Relaxed structures from a DFT study of the gas-phase protolysis Rh(acac)(cod) + H2O2 → Rh(OOH)(cod) + Hacac; Hacac: acetylacetone (enol), acac: acetylacetonate, cod: 1,5-cyclooctadiene

They can include metastable forms and fragments. Learned potentials proposed many of the starting structures.

A free molecule (8 C, 13 H, 2 O and 1 Rh atoms, singlet), relaxed in ωB97X-D3(BJ):
24
pbc="F F F"
Rh 0.582 -1.308 0.302
C -0.916 -0.668 -1.061
H -1.371 -1.579 -1.47
C 0.356 -0.32 -1.543
H 0.792 -0.974 -2.312
C 0.969 1.066 -1.466
H 0.534 1.731 -2.235
H 2.038 0.968 -1.715
C 0.836 1.689 -0.065
H -0.082 2.292 0.011
H 1.668 2.389 0.108
C 0.839 0.626 1.027
H 1.733 0.603 1.662
C -0.336 0.053 1.566
H -0.266 -0.365 2.578
C -1.746 0.36 1.103
H -2.083 1.332 1.508
H -2.407 -0.403 1.542
C -1.882 0.327 -0.431
H -1.715 1.326 -0.86
H -2.914 0.054 -0.702
O 1.487 -2.421 1.63
O 1.476 -3.378 0.548
H 2.406 -3.399 0.274

The reactants' complex (13 C, 21 H, 4 O and 1 Rh atoms, singlet), relaxed in ωB97X-D3(BJ):
39
pbc="F F F"
Rh 0.201 0.417 0.021
C 1.771 0.678 -4.022
H 1.655 0.056 -4.919
H 2.834 0.729 -3.744
H 1.441 1.705 -4.245
C 0.98 0.158 -2.843
O 1.102 0.833 -1.779
C 0.192 -1.003 -3.009
H 0.213 -1.476 -3.991
C -0.622 -1.599 -2.04
C -1.403 -2.842 -2.396
H -2.479 -2.645 -2.272
H -1.21 -3.177 -3.423
H -1.134 -3.644 -1.691
O -0.785 -1.188 -0.838
C 1.636 1.582 1.024
H 2.529 1.555 0.39
C 0.576 2.392 0.583
H 0.734 2.941 -0.354
C -0.551 2.917 1.45
H -0.21 3.784 2.047
H -1.334 3.297 0.775
C -1.152 1.828 2.354
H -0.641 1.8 3.329
H -2.202 2.071 2.574
C -1.084 0.452 1.703
H -2.043 0.033 1.378
C -0.042 -0.463 1.912
H -0.271 -1.521 1.739
C 1.195 -0.214 2.752
H 1.92 -1.006 2.508
H 0.959 -0.332 3.826
C 1.834 1.157 2.474
H 2.911 1.113 2.694
H 1.422 1.927 3.144
O -1.896 -3.545 1.213
H -2.367 -4.306 0.843
O -2.675 -2.46 0.696
H -2.004 -2.005 0.135

The reactants' complex (13 C, 21 H, 4 O and 1 Rh atoms, singlet), relaxed in ωB97X-D3(BJ):
39
pbc="F F F"
Rh 0.202 0.4 -0.005
C 1.523 0.791 -4.119
H 1.343 0.203 -5.029
H 2.602 0.819 -3.908
H 1.194 1.829 -4.283
C 0.801 0.235 -2.913
O 0.989 0.879 -1.837
C 0.002 -0.918 -3.067
H -0.037 -1.36 -4.063
C -0.763 -1.539 -2.072
C -1.578 -2.76 -2.42
H -2.646 -2.54 -2.268
H -1.418 -3.086 -3.455
H -1.322 -3.576 -1.727
O -0.851 -1.159 -0.851
C -0.976 0.373 1.751
H -1.957 -0.021 1.465
C 0.072 -0.557 1.852
H -0.171 -1.604 1.634
C 1.359 -0.354 2.628
H 1.189 -0.513 3.71
H 2.06 -1.141 2.308
C 1.994 1.022 2.368
H 1.636 1.765 3.097
H 3.083 0.958 2.517
C 1.71 1.512 0.954
H 2.561 1.505 0.264
C 0.633 2.348 0.616
H 0.737 2.935 -0.304
C -0.433 2.842 1.573
H -1.254 3.254 0.965
H -0.05 3.68 2.184
C -0.987 1.718 2.466
H -2.019 1.96 2.763
H -0.416 1.644 3.403
O -2.759 -2.45 0.655
H -2.073 -1.969 0.135
O -2.035 -3.627 1.028
H -1.945 -3.498 1.983
